First-principles data

r2SCAN+rVV10 predicts that Ag2HgGeTe2S2 in C2 has an E$_f$ of -0.17 eV per atom.
DFT-HSE06 predicts that TiGe3O8 in Cmmm has a theoretical direct band gap of 3.73 eV and a theoretical band gap with SOC of 3.49 eV.
G0W0@r2SCAN gives CaBeBCN in P4/mbm (start: r²SCAN) a minimum direct G0W0 band gap (r2SCAN starting point) of 1.91 eV and an offset of the smallest direct gap above the band gap in G0W0 starting from r2SCAN of 0.06 eV.
DD-r2SCANH with spin-orbit coupling gives Cs$_3$KHf$_2$O$_6$ in Pmc2$_1$ a theoretical band gap of 6.78 eV.